At the transition-state theory on r²SCAN+rVV10 level, Hf(NO3)4 adsorbed on a full inhibitor layer of acetylacetone (enol) (bound by Hacac + OH* → C5H7O2* + H2O; 3.3 per nm²), less one molecule per cell, on amorphous HfO₂ film surface with an areal OH density of 6.7/nm² (slab cell with a surface area of 1.19 nm²) (remark: not checked against measurements; one patch of a glass that a learned potential made; with estimated vibrations) shows a log10 of the prefactor of molecular desorption in s⁻¹ at 250 °C of 17.7. According to transition-state theory on r²SCAN+rVV10, the reaction HfCl4 → HfCl3* + Cl* at a full inhibitor layer of butanal (bound by butanal → C4H7O* + ½ H2; 5.6 per nm²), less one molecule per cell, on bare TiN(100) surface (A = 1.78 nm², P = 10 Pa) (remark: not checked against measurements; from a constrained structure, not a true saddle; other bonds change too; the top may be a constrained point on the way into the layer; with estimated vibrations) has a base-10 logarithm of the Arrhenius A factor for reaction from the adsorbed precursor state in s⁻¹ at 250 °C of 12.0 and a log10 of the rate constant from the adsorbed state in s⁻¹ at 250 °C of 6.1. At the r²SCAN+rVV10 level, dimethylamine adsorbed on a full inhibitor layer of (dimethylamino)trimethylsilane (bound by SiMe3(NMe2) + H* → SiC3H9* + C2H7N; 0.7 per nm²) on methylated amorphous SiO2 (a model of SiOCH), with 2.8 Si-CH3 and 1.4 OH per nm² (1.45 nm² cell) (remark: this method missed its lab check on layers' densities and losses; one patch of a glass that a learned potential made; the slab may have a lower form) shows an E_ads of the molecule (negative = bound) of -0.34 eV.